Relaxed structures from a DFT study of Cu on In's site at the P core of the perfect 60° dislocation in InP (F-43m)

They can include metastable forms and reference structures, such as a clean host or a free molecule. Learned potentials proposed many of the starting structures, and made any amorphous part.

The defect in the dipole's cell (CuIn287P288, charge +2), relaxed in r2SCAN:
576
Lattice="19.6787 -20.5315 -0.9592 23.5939 20.5315 0.4259 0 0 16.707" pbc="T T T"
P 25.751 -0.471 -0.314
P 23.928 -3.847 -0.03
In 19.048 -2.967 -0.032
In 26.343 -2.988 -0.029
P 21.708 -7.253 0.142
In 24.118 -6.41 0.114
P 16.695 -3.869 0.068
P 31.578 -3.562 0.107
P 21.523 -17.529 0.197
In 23.972 -16.651 0.193
P 24.138 -14.086 0.229
In 26.586 -13.265 0.244
P 26.645 -10.676 0.211
In 21.778 -9.815 0.21
In 29.075 -9.796 0.243
P 29.09 -7.184 0.161
In 16.904 -6.418 0.213
In 31.519 -6.218 0.209
In 16.808 -16.681 0.253
P 16.951 -14.126 0.322
In 19.345 -13.238 0.255
P 19.377 -10.68 0.259
In 14.621 -9.86 0.377
P 14.547 -7.323 0.385
In 11.979 -3.062 0.378
In 34.212 -2.888 0.407
P 12.239 -10.711 0.511
In 9.778 -6.507 0.573
P 42.196 -0.461 0.559
In 37.488 0.437 0.601
P 7.391 -7.293 0.716
P 9.676 -3.97 0.653
P 35.014 -0.411 0.683
In 5.486 -2.893 0.833
P 38.003 2.96 0.754
In 33.445 4.064 0.929
In 35.852 7.3 0.871
P 6.385 -0.438 0.995
P 33.436 6.572 0.985
In 1.389 0.461 1.066
P 31.088 3.179 1.064
In 31.009 10.71 1.073
In 9.035 0.407 1.161
P 9.284 2.956 1.192
In 28.657 7.359 1.162
P 28.618 9.888 1.185
P 11.785 6.322 1.307
P 26.309 6.428 1.301
P 21.492 9.826 1.341
P 14.215 9.855 1.281
In 16.654 10.693 1.338
In 23.89 10.707 1.295
P 16.736 13.273 1.331
P 23.974 13.266 1.322
In 26.369 14.175 1.261
P 26.647 16.726 1.33
In 11.826 3.715 1.371
In 26.444 3.882 1.363
P 19.117 6.405 1.404
In 14.205 7.251 1.361
In 21.523 7.265 1.378
In 19.185 14.105 1.359
P 19.428 16.666 1.421
In 21.89 17.554 1.412
P 16.859 2.982 1.497
P 24.102 2.963 1.487
In 19.273 3.845 1.507
P 14.905 -0.508 1.645
P 29.314 -0.417 1.738
In 17.276 0.443 1.706
In 24.522 0.431 1.742
P 22.152 -0.458 1.769
In 22.661 -2.986 2.033
In 31.424 0.856 2.029
P 20.271 -3.843 2.072
P 27.677 -3.8 2.095
In 15.48 -3.005 2.13
In 30.121 -2.891 2.136
P 25.374 -7.246 2.215
In 20.487 -6.398 2.223
In 27.797 -6.378 2.233
P 17.942 -17.568 2.33
In 20.357 -16.657 2.285
P 20.525 -14.098 2.338
In 22.941 -13.229 2.316
P 22.992 -10.664 2.301
In 25.416 -9.822 2.293
P 18.104 -7.268 2.301
P 32.734 -7.148 2.322
In 15.805 -13.239 2.418
P 30.277 -10.702 2.351
In 18.19 -9.82 2.35
P 13.172 -3.934 2.432
P 15.809 -10.698 2.452
In 13.338 -6.474 2.461
In 35.209 -6.378 2.457
P 35.405 -3.801 2.501
In 11.027 -9.873 2.589
P 10.975 -7.348 2.63
In 37.928 -2.987 2.552
In 41.053 0.43 2.648
P 38.596 -0.482 2.678
In 6.273 -6.425 2.838
In 34.058 0.682 2.81
In 8.755 -3.121 2.888
In 36.949 3.921 2.854
P 37.012 6.449 2.941
P 6.372 -3.884 2.96
P 34.557 3.166 2.994
P 2.599 -0.429 3.117
In 5.12 0.442 3.087
In 32.251 7.384 3.084
P 32.207 9.902 3.145
P 5.515 2.993 3.221
In 29.912 4.048 3.163
P 29.864 6.559 3.237
In 8.007 3.799 3.285
P 8.115 6.382 3.3
In 27.441 10.731 3.288
P 27.478 13.271 3.345
P 9.601 -0.721 3.37
In 10.566 7.219 3.383
In 25.11 7.285 3.393
P 17.868 9.828 3.431
P 25.065 9.836 3.378
In 20.289 10.681 3.43
In 13.006 10.764 3.356
P 20.379 13.246 3.442
In 22.797 14.126 3.417
In 25.5 17.6 3.424
P 13.15 2.88 3.478
P 27.64 3.013 3.458
P 15.458 6.396 3.463
P 22.732 6.401 3.469
In 17.883 7.255 3.485
P 23.065 16.682 3.48
P 20.511 2.974 3.614
In 15.57 3.819 3.561
In 22.894 3.847 3.563
In 13.623 0.328 3.663
P 18.526 -0.442 3.834
In 20.91 0.434 3.825
In 28.07 0.502 3.787
P 25.749 -0.468 3.866
P 23.927 -3.846 4.146
In 19.041 -2.965 4.137
In 26.342 -2.986 4.148
P 16.689 -3.867 4.231
P 21.708 -7.251 4.318
P 29.089 -7.184 4.341
In 24.118 -6.41 4.293
P 31.578 -3.562 4.285
P 21.533 -17.535 4.361
In 16.81 -16.684 4.425
In 23.988 -16.671 4.354
P 24.143 -14.101 4.399
In 26.586 -13.264 4.426
In 19.346 -13.239 4.431
P 19.379 -10.68 4.435
P 26.644 -10.677 4.391
In 21.779 -9.814 4.386
In 29.076 -9.796 4.428
In 16.896 -6.414 4.383
In 31.519 -6.218 4.388
P 16.954 -14.13 4.493
In 14.614 -9.85 4.539
P 14.534 -7.312 4.534
P 11.475 -0.684 4.506
In 12.084 -3.137 4.6
In 34.214 -2.888 4.583
P 12.228 -10.694 4.657
P 42.208 -0.463 4.717
In 9.808 -6.627 4.773
In 37.492 0.433 4.772
P 7.397 -7.331 4.904
P 9.806 -4.135 4.907
P 35.018 -0.412 4.855
P 38.006 2.957 4.925
In 35.848 7.314 5.033
In 5.35 -2.924 5.075
In 33.445 4.067 5.102
In 1.406 0.456 5.203
P 31.09 3.177 5.237
P 33.434 6.575 5.155
P 6.081 -0.443 5.28
In 28.652 7.348 5.34
In 31.003 10.681 5.255
In 8.578 0.433 5.391
P 9.223 2.927 5.404
P 28.609 9.874 5.364
In 26.34 14.155 5.448
In 11.796 3.645 5.533
In 26.439 3.877 5.541
P 11.775 6.277 5.481
P 26.303 6.422 5.479
In 14.19 7.232 5.534
P 14.209 9.841 5.458
P 21.484 9.819 5.519
In 16.648 10.686 5.514
In 23.881 10.697 5.473
P 16.733 13.268 5.507
P 23.95 13.254 5.504
In 19.182 14.102 5.532
P 26.547 16.706 5.535
P 19.113 6.401 5.582
In 21.519 7.259 5.556
P 19.43 16.664 5.59
In 21.896 17.553 5.572
P 16.856 2.973 5.678
P 24.096 2.96 5.665
In 19.266 3.84 5.684
P 14.929 -0.522 5.828
P 29.315 -0.418 5.913
In 17.28 0.433 5.897
In 24.512 0.428 5.921
P 22.14 -0.459 5.953
P 20.267 -3.841 6.244
In 22.656 -2.986 6.208
In 31.427 0.854 6.202
P 27.675 -3.802 6.272
In 15.511 -3 6.318
In 30.12 -2.893 6.313
P 25.372 -7.253 6.395
In 20.481 -6.396 6.397
In 27.794 -6.38 6.412
P 17.944 -17.57 6.503
In 20.361 -16.664 6.455
P 20.525 -14.103 6.512
In 22.943 -13.238 6.488
P 22.989 -10.67 6.476
P 30.276 -10.723 6.528
In 18.185 -9.819 6.524
In 25.415 -9.832 6.477
P 18.098 -7.267 6.472
P 32.732 -7.157 6.498
In 15.805 -13.244 6.587
P 15.806 -10.704 6.611
In 35.206 -6.384 6.633
In 13.36 -6.523 6.655
P 13.243 -4.003 6.653
P 35.406 -3.805 6.676
In 37.93 -2.989 6.724
In 11.04 -9.931 6.776
P 11.008 -7.421 6.833
P 38.599 -0.484 6.849
In 41.058 0.427 6.811
In 6.271 -6.446 7.012
In 8.767 -3.18 7.022
In 34.063 0.68 6.983
In 36.95 3.919 7.023
P 6.372 -3.91 7.135
P 37.01 6.447 7.101
P 34.557 3.165 7.166
P 2.463 -0.429 7.332
In 29.911 4.037 7.339
In 32.249 7.364 7.262
P 32.208 9.878 7.324
In 4.917 0.472 7.351
P 5.478 2.996 7.419
P 29.86 6.546 7.413
P 9.515 -0.749 7.491
In 7.979 3.801 7.492
P 8.103 6.379 7.491
In 27.434 10.72 7.465
In 13.002 10.751 7.533
P 27.472 13.26 7.522
P 27.638 3.006 7.633
P 15.443 6.378 7.638
P 22.724 6.394 7.648
In 10.565 7.19 7.56
In 25.104 7.278 7.571
P 17.856 9.815 7.608
P 25.058 9.828 7.555
In 20.276 10.67 7.608
P 20.36 13.234 7.621
In 22.774 14.115 7.599
In 25.425 17.591 7.633
P 13.125 2.853 7.65
In 15.546 3.798 7.732
In 22.885 3.841 7.742
In 17.868 7.241 7.661
P 23.01 16.672 7.67
In 13.54 0.29 7.791
P 20.501 2.969 7.794
P 25.747 -0.472 8.042
P 18.511 -0.449 8.034
In 20.897 0.43 8.014
In 28.069 0.495 7.962
P 23.921 -3.848 8.322
In 19.056 -2.967 8.321
In 26.337 -2.99 8.324
P 16.711 -3.87 8.421
P 21.512 -17.531 8.547
In 23.963 -16.657 8.549
P 21.701 -7.253 8.493
P 29.089 -7.194 8.516
In 24.112 -6.411 8.467
P 31.579 -3.567 8.46
In 16.811 -16.684 8.601
P 24.134 -14.093 8.583
In 26.586 -13.287 8.628
In 19.343 -13.242 8.606
P 19.37 -10.681 8.611
P 26.644 -10.693 8.576
In 21.773 -9.817 8.561
In 29.074 -9.808 8.604
In 16.905 -6.418 8.566
In 31.517 -6.224 8.564
P 16.947 -14.126 8.671
In 14.629 -9.891 8.719
P 14.564 -7.362 8.716
In 12.058 -3.136 8.732
P 11.386 -0.688 8.672
P 12.246 -10.742 8.838
In 34.216 -2.889 8.758
In 9.809 -6.663 8.939
P 42.153 -0.465 8.911
In 37.5 0.435 8.947
P 35.023 -0.412 9.03
P 7.395 -7.353 9.076
P 9.805 -4.174 9.053
P 38.004 2.962 9.101
In 5.334 -2.94 9.237
In 35.856 7.274 9.212
In 33.444 4.053 9.278
P 33.435 6.559 9.332
In 1.326 0.469 9.426
P 31.088 3.166 9.412
In 31.001 10.66 9.429
P 5.995 -0.448 9.469
In 8.495 0.372 9.52
In 28.649 7.337 9.516
P 28.605 9.862 9.539
P 9.184 2.867 9.595
P 14.2 9.822 9.636
In 23.869 10.688 9.649
In 26.327 14.147 9.619
In 11.753 3.589 9.701
In 26.438 3.871 9.716
P 11.761 6.236 9.665
P 26.299 6.415 9.654
In 14.172 7.208 9.708
In 21.505 7.247 9.733
P 21.473 9.808 9.695
In 16.637 10.672 9.691
P 23.938 13.245 9.68
P 16.722 13.256 9.686
In 19.169 14.094 9.714
P 26.529 16.696 9.712
P 24.096 2.954 9.84
P 19.098 6.384 9.759
P 19.406 16.657 9.775
In 21.862 17.548 9.768
P 16.825 2.953 9.858
In 19.243 3.821 9.863
P 14.826 -0.54 10.044
P 22.144 -0.464 10.129
P 29.314 -0.423 10.088
In 17.211 0.408 10.079
In 24.514 0.424 10.098
P 20.268 -3.845 10.434
P 27.674 -3.805 10.446
In 22.657 -2.991 10.39
In 31.429 0.843 10.374
In 15.521 -2.999 10.496
In 30.12 -2.897 10.487
In 20.354 -16.661 10.646
In 25.41 -9.825 10.648
P 25.37 -7.248 10.567
In 20.482 -6.399 10.579
In 27.793 -6.383 10.585
P 17.937 -17.569 10.685
P 20.519 -14.101 10.691
In 22.936 -13.233 10.672
P 22.985 -10.666 10.652
P 30.27 -10.739 10.704
In 18.183 -9.821 10.706
P 18.097 -7.268 10.66
P 32.727 -7.165 10.675
In 15.803 -13.244 10.774
P 15.802 -10.702 10.814
In 13.37 -6.575 10.813
In 35.201 -6.388 10.812
P 13.267 -4.052 10.75
In 11.046 -9.978 10.944
P 35.398 -3.809 10.857
In 37.92 -2.99 10.912
P 11.018 -7.473 10.987
P 38.586 -0.484 11.036
In 41.041 0.43 11.016
In 8.739 -3.2 11.121
In 6.261 -6.464 11.173
In 34.065 0.677 11.159
In 36.95 3.917 11.207
P 6.352 -3.931 11.298
P 34.556 3.162 11.347
P 37.008 6.445 11.298
In 32.248 7.348 11.437
P 2.438 -0.43 11.516
In 29.911 4.027 11.514
P 32.206 9.861 11.499
In 4.894 0.463 11.578
P 5.453 2.989 11.599
P 29.857 6.537 11.589
In 27.427 10.711 11.637
P 9.281 -0.753 11.75
In 7.975 3.701 11.726
P 8.103 6.314 11.682
In 10.549 7.169 11.738
In 25.101 7.273 11.746
P 25.052 9.822 11.729
In 12.996 10.741 11.709
P 27.463 13.25 11.691
P 27.636 3.002 11.81
P 15.427 6.358 11.817
P 22.722 6.39 11.822
In 17.858 7.227 11.838
P 17.849 9.803 11.785
In 20.271 10.662 11.786
P 20.357 13.228 11.799
In 22.771 14.111 11.778
In 25.422 17.591 11.816
P 13.067 2.835 11.869
In 15.52 3.779 11.917
In 22.886 3.836 11.915
P 23.007 16.668 11.851
P 20.501 2.964 11.964
In 13.608 0.333 12.114
In 28.072 0.493 12.139
P 18.505 -0.453 12.196
P 25.75 -0.474 12.217
In 20.894 0.425 12.182
P 23.927 -3.849 12.501
In 19.045 -2.97 12.507
In 26.342 -2.992 12.501
In 24.116 -6.411 12.644
P 16.691 -3.866 12.613
P 31.576 -3.566 12.637
P 21.513 -17.532 12.731
In 23.965 -16.656 12.734
P 26.642 -10.682 12.742
In 21.775 -9.816 12.739
P 21.706 -7.254 12.671
P 29.088 -7.19 12.69
In 16.896 -6.416 12.749
In 31.516 -6.223 12.739
P 11.264 -0.919 12.707
In 16.808 -16.684 12.784
P 24.134 -14.09 12.76
In 26.585 -13.271 12.784
In 19.343 -13.24 12.786
P 19.374 -10.681 12.789
In 29.073 -9.803 12.772
In 12.084 -3.373 12.846
P 16.949 -14.129 12.853
In 14.614 -9.862 12.915
P 14.539 -7.323 12.928
In 34.21 -2.889 12.938
P 12.232 -10.714 13.046
In 9.794 -6.789 13.09
P 9.794 -4.305 13.099
P 42.17 -0.464 13.102
In 37.488 0.435 13.132
P 7.369 -7.385 13.242
P 35.013 -0.412 13.212
P 38.003 2.958 13.284
In 5.359 -2.844 13.367
In 35.852 7.297 13.404
In 33.446 4.06 13.459
P 33.435 6.567 13.516
P 6.184 -0.404 13.582
Cu 8.411 0.348 13.59
In 1.355 0.461 13.634
P 31.089 3.174 13.594
In 30.987 10.63 13.603
In 28.645 7.326 13.691
P 28.592 9.85 13.713
P 9.124 2.614 13.791
P 11.745 6.218 13.84
P 26.295 6.411 13.831
P 14.197 9.815 13.811
In 23.879 10.696 13.825
In 26.344 14.164 13.789
In 11.631 3.561 13.906
In 26.438 3.868 13.893
P 19.108 6.392 13.934
In 14.16 7.197 13.888
In 21.515 7.254 13.908
P 21.482 9.815 13.871
In 16.635 10.671 13.867
P 16.724 13.256 13.862
P 23.954 13.254 13.854
In 19.173 14.095 13.892
P 26.573 16.715 13.88
P 16.845 2.964 14.027
P 24.094 2.953 14.016
In 19.262 3.831 14.034
P 19.414 16.658 13.955
In 21.875 17.55 13.955
P 14.859 -0.513 14.257
P 22.146 -0.464 14.297
P 29.316 -0.419 14.267
In 17.254 0.424 14.251
In 24.517 0.423 14.271
P 20.272 -3.846 14.608
P 27.677 -3.802 14.624
In 22.661 -2.99 14.565
P 10.106 -0.822 14.597
In 31.425 0.853 14.561
P 25.373 -7.247 14.744
In 15.486 -3.004 14.682
In 30.121 -2.894 14.665
In 20.354 -16.657 14.823
In 22.938 -13.23 14.847
P 22.989 -10.664 14.83
In 25.414 -9.823 14.822
P 18.102 -7.27 14.833
In 20.486 -6.401 14.754
In 27.796 -6.38 14.761
P 17.938 -17.567 14.865
P 20.522 -14.098 14.87
P 30.275 -10.716 14.876
In 18.187 -9.822 14.882
P 32.731 -7.155 14.851
In 15.804 -13.242 14.95
P 15.806 -10.7 14.988
In 13.341 -6.505 15.03
In 35.206 -6.382 14.987
P 13.188 -3.958 15.022
P 35.401 -3.804 15.033
In 8.847 -3.174 15.113
In 37.923 -2.988 15.088
In 11.036 -9.913 15.155
P 10.986 -7.394 15.216
P 38.587 -0.482 15.215
In 41.042 0.431 15.194
In 6.282 -6.419 15.331
In 34.059 0.681 15.341
P 6.443 -3.867 15.399
In 36.949 3.919 15.385
P 34.556 3.165 15.526
P 37.01 6.447 15.477
In 32.251 7.369 15.62
P 2.552 -0.428 15.695
In 5.061 0.465 15.671
In 29.912 4.041 15.695
P 32.207 9.885 15.683
P 5.48 3.006 15.78
In 7.99 3.763 15.774
P 8.108 6.358 15.834
P 29.862 6.551 15.768
In 27.442 10.732 15.814
In 10.555 7.201 15.896
In 25.11 7.285 15.924
P 25.066 9.837 15.906
In 13.002 10.754 15.881
P 27.488 13.276 15.862
P 13.135 2.93 16.011
P 27.639 3.009 15.988
P 15.454 6.4 15.992
P 22.73 6.399 15.999
In 17.882 7.255 16.013
P 17.864 9.826 15.961
In 20.286 10.678 15.961
P 20.374 13.243 15.975
In 22.791 14.123 15.953
P 23.047 16.679 16.027
In 25.472 17.603 15.986
P 20.509 2.971 16.142
In 15.575 3.83 16.085
In 22.893 3.845 16.093
In 13.6 0.426 16.274
In 28.072 0.498 16.316
P 18.528 -0.447 16.365
In 20.914 0.432 16.354
P 11.184 -0.58 16.473
